Calculated properties

When diffusion of the Si vacancy along the coincidence interface of B20 CoSi(001) with O-terminated α-quartz SiO2(0001) (8:7 coincidence cell, rotation angle 0°, SiO2 strained by 2.9% and 1.8%) is calculated with RPBE (remark: the same calculation in r2SCAN missed its lab check; an idealized interface; the host has moments that may be an artifact; not relaxed in its magnetic state; the interface was relaxed in a higher electronic state), the E_segr vs the same defect in bulk CoSi (<0 = bound) is -1.33 eV.
We ran RPBE on diffusion of the Si vacancy along the coincidence interface of B20 CoSi(001) with Ta-terminated WC-type TaN(0001) (8:21 coincidence cell, rotation angle 0°, TaN strained by -0.5% and -1.5%) (remark: the same calculation in r2SCAN missed its lab check; an idealized interface; not relaxed in its magnetic state; the interface was relaxed in a higher electronic state) and found that its E_segr vs the same defect in bulk CoSi (<0 = bound) is -1.42 eV.